Computed values

crystal & space group & case & functional & substitution energy [eV] \\
\hline
Zr3TaSi2 & Fmm2 & Nb substituting for Ta, 1 in 6 & HSE & -0.07 \\
Al4Hf2ZrC6 & R-3m & Sn substituting for Al (site 1 of 2), 1 in 16 & GGA-PBEsol & 1.95 \\
B2 nickel monoaluminide & - & silver atom occupying an aluminum lattice site (Ag$_\text{Al}$), 1-in-16 replacement & r²SCAN & 1.98 \\
Ti2MoPd & P4/mmm & Cr substituting for Mo, 1 in 8 & SevenNet-0 (machine-learned potential) & 0.22 \\